AsCa2Cu2Sb (P-6m2, hexagonal), neutral interstitial As, 24-atom cell, chemical potentials of the pure elements
functional: r²SCAN+SOC
ΔEf: 1.6 eV

Co7Ge6Zr4 (Im-3m, cubic), neutral Co-site vacancy (4-fold site), 34-atom cell, chemical potentials of the pure elements
functional: PBEsol
ΔEf: 1.8 eV

MgO4Sn2Zn (Pm, monoclinic), neutral Zn-site vacancy, 32-atom cell, chemical potentials of the pure elements
functional: rVV10
ΔEf: 2.4 eV

InMgNi2 (P4/mmm, tetragonal), neutral Mg antisite on the Ni site, 32-atom cell, chemical potentials of the pure elements
functional: MACE-MPA-0 (machine-learned potential)
ΔEf: 0.7 eV

P3Te4Y8Zn (R-3m, rhombohedral), neutral interstitial P, 32-atom cell, chemical potentials of the pure elements
functional: r²SCAN-L
remark: doubtful: it includes the strain energy of another functional's geometry
ΔEf: -0.9 eV

KSTl (P2_1/m, monoclinic), neutral K antisite on the Tl site, 36-atom cell, chemical potentials of the pure elements
functional: HSE06
ΔEf: -0.9 eV

BiGaIn6 (P4/mmm, tetragonal), neutral Bi antisite on the Ga site, 32-atom cell, chemical potentials of the pure elements
functional: r²SCAN+D4
remark: doubtful: it includes the strain energy of another functional's geometry
ΔEf: 0.1 eV

Cu2Mg4Y (R-3m, rhombohedral), neutral Y-site vacancy, 28-atom cell, chemical potentials of the pure elements
functional: LDA
remark: doubtful: it includes the strain energy of another functional's geometry
ΔEf: 1.9 eV